HSE06 predicts that SrIn (R-3m) (started as CuPt type) has an elastic stiffness c44 of 19.54 GPa and an energy relative to the R3̄m phase of 143.9 meV atom⁻¹. BEEF-vdW predicts that Co1 Hf1 Mn1 Sn1 (F4̄3m, cubic) has an elastic stiffness c44 of 97.95 GPa, a Poisson's ratio (Voigt–Reuss–Hill average) of 0.257, a polycrystalline P-wave velocity of 5.160 km/s, a S-wave velocity of the polycrystalline material of 2.953 km/s and a Debye temperature ΘD from the average sound velocity of 393.7 K. MACE-MPA-0 (machine-learned potential) gives C4 V3 W1 (P4/mmm, tetragonal) an elastic stiffness c44 of 121.1 GPa, a Poisson's ratio (Voigt–Reuss–Hill average) of 0.291, a polycrystalline P-wave velocity of 8.165 km/s, a S-wave velocity of the polycrystalline material of 4.433 km/s and a Debye temperature ΘD from the average sound velocity of 697.2 K. r2SCAN gives TiCu2Ga (Fm-3m) an elastic stiffness c44 of 98.40 GPa and a Poisson's ratio (Voigt–Reuss–Hill average) of 0.345. SevenNet-0 (machine-learned potential) gives Ag2 Ni7 Ru3 (P3m1, trigonal) an elastic stiffness c44 of 41.34 GPa, a Poisson's ratio (Voigt–Reuss–Hill average) of 0.375, a polycrystalline P-wave velocity of 5.160 km/s, a S-wave velocity of the polycrystalline material of 2.305 km/s and a Debye temperature ΘD from the average sound velocity of 331.1 K. PET-OMat-S (machine-learned potential) gives Al1 C1 Co1 Fe2 (P4/mmm, tetragonal) an elastic stiffness c44 of 108.6 GPa, a Poisson's ratio (Voigt–Reuss–Hill average) of 0.243, a polycrystalline P-wave velocity of 7.543 km/s, a S-wave velocity of the polycrystalline material of 4.394 km/s and a Debye temperature ΘD from the average sound velocity of 665.6 K. Stillinger-Weber (force field) gives Hg3Zn5S7Se (P3m1) an elastic stiffness c44 of 23.54 GPa, a Poisson's ratio (Voigt–Reuss–Hill average) of 0.349, a polycrystalline P-wave velocity of 4.574 km/s, a S-wave velocity of the polycrystalline material of 2.205 km/s and a Debye temperature ΘD from the average sound velocity of 263.1 K. HSE06 gives antiperovskite Mn4N (Pm-3m) an elastic stiffness c44 of 46.86 GPa, a largest local spin magnetic moment μ_spin of 4.156 Bohr magnetons, a Poisson's ratio (Voigt–Reuss–Hill average) of 0.361, a polycrystalline P-wave velocity of 5.317 km/s, a S-wave velocity of the polycrystalline material of 2.480 km/s and a Debye temperature ΘD from the average sound velocity of 349.4 K. Experiment gives it an ordered moment of 3.9 μB (for Mn, corner Mn site).